{"compound": "reaction of adsorbed H2 with adsorbed F to give adsorbed HF and adsorbed H on Mo(110) pre-covered with 7.1 F atoms per nm²", "system": "1.12 nm² surface supercell", "method": "harmonic transition-state theory on rev-vdW-DF2", "remark": "this method missed its lab check on clean surfaces' barriers; the layer rearranges into a higher form than its reference, and a lower one may exist", "log10 of the site-normalized forward rate constant in s⁻¹ at unit coverages, 200 °C": 4.9, "log10 of the site-normalized forward rate constant in s⁻¹ at unit coverages, 300 °C": 6.2, "log10 of the site-normalized forward rate constant in s⁻¹ at unit coverages, 400 °C": 7.2}
{"compound": "CNC(CH3)NCO* → CH3C(N)NC* + CO* on Ir(111)", "method": "harmonic transition-state theory on rev-vdW-DF2", "remark": "this method missed its lab check on barriers", "log10(k_f/s⁻¹) at 200 °C": 7.1, "log10(k_f/s⁻¹) at 300 °C": 8.3, "log10(k_f/s⁻¹) at 400 °C": 9.2, "log10(k_rev/s⁻¹) at 300 °C, per site at unit coverages": 4.1}
{"compound": "elementary step SiI3N(C(CH3)(NCH3))(CH3)* → I* + SiI2N(C(CH3)(NCH3))(CH3)* over Si-terminated RhSi(011) (structure type MnP, b < a < c setting)", "method": "harmonic transition-state theory on RPBE//rev-vdW-DF2", "remark": "a lower, chelated state may have been missed; the reactant is unbound in this method, so this means little", "log10(k_f/s⁻¹) at 200 °C": 12.2, "log10(k_f/s⁻¹) at 300 °C": 12.2, "log10(k_f/s⁻¹) at 400 °C": 12.2}
{"compound": "bond scission in CH3C(CH3)NH* yielding CH3C(CH3)N* + H* on hexagonal MoSi2(10-11) terminated by Si atoms", "method": "harmonic transition-state theory on optB88-vdW//rev-vdW-DF2", "remark": "the same calculation in rev-vdW-DF2 missed its lab check on barriers", "log10(k_f/s⁻¹) at 200 °C": 4.1, "log10(k_f/s⁻¹) at 300 °C": 6.1, "log10(k_f/s⁻¹) at 400 °C": 7.4, "log10(k_rev/s⁻¹) at 300 °C, per site at unit coverages": 1.8, "log10 of the reaction probability per gas-surface collision at 300 °C": 0.0}
{"compound": "the reaction CH2CHCH* + O* → CHCHCH* + OH* on Co(0001)", "method": "harmonic transition-state theory on RPBE//rev-vdW-DF2", "log10 of the site-normalized forward rate constant in s⁻¹ at unit coverages, 200 °C": 2.5, "log10 of the site-normalized forward rate constant in s⁻¹ at unit coverages, 300 °C": 4.4, "log10 of the site-normalized forward rate constant in s⁻¹ at unit coverages, 400 °C": 5.7, "log10(k_rev/s⁻¹) at 300 °C, per site at unit coverages": 6.1}
{"compound": "fragmentation Ta(NH)Br4(a) → TaBr4(a) + NH(a) on (10-11)-oriented ε-TaN with nitrogen termination", "method": "harmonic transition-state theory on rev-vdW-DF2", "remark": "this method missed its lab check on barriers; the barrier may be too low, as DFT didn't follow the whole path", "log10(k_f/s⁻¹) at 200 °C": 1.4, "log10(k_f/s⁻¹) at 300 °C": 3.4, "log10(k_f/s⁻¹) at 400 °C": 4.7, "log10(k_rev/s⁻¹) at 300 °C, per site at unit coverages": -1.7}
{"compound": "the reaction CH3CH* → CH3C* + H* on Rh(111)", "method": "harmonic transition-state theory on r2SCAN+rVV10//rev-vdW-DF2", "remark": "the same calculation in rev-vdW-DF2 missed its lab check on barriers; the slab's lower magnetic state isn't used", "log10(k_f/s⁻¹) at 200 °C": 13.0, "log10(k_f/s⁻¹) at 300 °C": 13.1, "log10(k_f/s⁻¹) at 400 °C": 13.1, "log10(k_rev/s⁻¹) at 300 °C, per site at unit coverages": 5.2}
{"compound": "reaction TiCl* + H* → Ti* + HCl* on Si-terminated C54-TiSi2(111)", "method": "harmonic transition-state theory on rev-vdW-DF2", "remark": "this method missed its lab check on barriers", "log10 of the site-normalized forward rate constant in s⁻¹ at unit coverages, 200 °C": -10.6, "log10 of the site-normalized forward rate constant in s⁻¹ at unit coverages, 300 °C": -6.5, "log10 of the site-normalized forward rate constant in s⁻¹ at unit coverages, 400 °C": -3.6, "log10(k_rev/s⁻¹) at 300 °C, per site at unit coverages": 11.6}
{"compound": "the reaction CF3* → CF2* + F* on W(110)", "method": "harmonic transition-state theory on RPBE//rev-vdW-DF2", "remark": "further bonds break past the saddle", "log10(k_f/s⁻¹) at 200 °C": 12.9, "log10(k_f/s⁻¹) at 300 °C": 12.8, "log10(k_f/s⁻¹) at 400 °C": 12.8, "log10(k_rev/s⁻¹) at 300 °C, per site at unit coverages": 4.1}
{"compound": "reaction Si(CH3)3(N(C(CH3)(NCH3))(CH3))* → Me-amd* + Si(CH3)3* on Ru(0001)", "system": "Me-amd: N,N'-dimethylacetamidinate", "method": "harmonic transition-state theory on rev-vdW-DF2", "remark": "this method missed its lab check on barriers", "log10(k_f/s⁻¹) at 200 °C": 4.9, "log10(k_f/s⁻¹) at 300 °C": 6.2, "log10(k_f/s⁻¹) at 400 °C": 7.2, "log10(k_rev/s⁻¹) at 300 °C, per site at unit coverages": -3.4, "log10 of the reaction probability per gas-surface collision at 300 °C": 0.0}
{"compound": "the reaction CH3NH2* → CH3* + NH2* on Si-terminated CoSi2(111)", "method": "harmonic transition-state theory on RPBE//rev-vdW-DF2", "log10(k_f/s⁻¹) at 200 °C": -4.0, "log10(k_f/s⁻¹) at 300 °C": -0.8, "log10(k_f/s⁻¹) at 400 °C": 1.5, "log10(k_rev/s⁻¹) at 300 °C, per site at unit coverages": -5.6, "log10 of the reaction probability per gas-surface collision at 300 °C": -13.0}
{"compound": "elementary step NiCl2* + SiH3* → NiCl* + SiH3Cl* on Ni/Si-terminated NiSi(111)", "method": "harmonic transition-state theory on RPBE//rev-vdW-DF2", "remark": "a lower minimum lies just before the saddle; further bonds break past the saddle", "log10 of the site-normalized forward rate constant in s⁻¹ at unit coverages, 200 °C": 7.6, "log10 of the site-normalized forward rate constant in s⁻¹ at unit coverages, 300 °C": 8.3, "log10 of the site-normalized forward rate constant in s⁻¹ at unit coverages, 400 °C": 8.9}